{"formula": "bilayer of MoSiGeN4 (N-Ge-N-Mo-N-Si-N from the bottom) on MoSiGeN4 (N-Si-N-Mo-N-Ge-N from the bottom) sliding from AbBcBbA BaAcAaB to AbBcBbA CbBaBbC stacking", "case": "stacking written from the bottom layer up, anion sites capitalized", "xc": "LDA", "remark": "not checked against measurements; the LDA lacks long-range dispersion", "interlayer binding energy (in AbBcBbA BaAcAaB stacking) [meV/Å²]": 11.83}
{"formula": "bilayer of boron phosphide on WSSe (Se-W-S from the bottom) sliding from AbA Bc to AbA Ca stacking", "case": "bottom-up stacking notation, uppercase anions, strained into a commensurate 1×1 cell", "xc": "rev-vdW-DF2", "remark": "not checked against measurements; sensitive to the choice of valence shells", "interlayer binding energy (in AbA Bc stacking) [meV/Å²]": 22.33}
{"formula": "bilayer heterojunction with a PtSe2 top layer and a polar CuGaP2Se6 bottom layer", "case": "√3×√3-on-1×1 heterostructure, rotation angle θ = 30°, misfit strain in the polar layer, which is polarized away from the PtSe2 on its Cu-free side", "xc": "optB86b-vdW", "remark": "not checked against measurements; sensitive to the choice of valence shells", "Eb [meV/Å²]": 22.13, "van der Waals gap (distance between facing atomic planes) [Å]": 2.960}
{"formula": "bilayer of WSiGeN4 (N-Ge-N-W-N-Si-N from the bottom) on WSi2N4 sliding from AbBcBbA BaAcAaB to AbBcBbA CbBaBbC stacking", "case": "bottom-up stacking notation, uppercase anions, strained into a commensurate 1×1 cell", "xc": "rev-vdW-DF2", "remark": "not checked against measurements; this method probably binds layers somewhat too strongly", "interlayer binding energy (in AbBcBbA BaAcAaB stacking) [meV/Å²]": 24.65, "sliding barrier (out of AbBcBbA BaAcAaB stacking) [meV per unit cell]": 36.33, "sliding barrier per area (out of AbBcBbA BaAcAaB stacking) [meV/Å²]": 4.877, "sliding barrier (out of AbBcBbA CbBaBbC stacking) [meV per unit cell]": 0.92}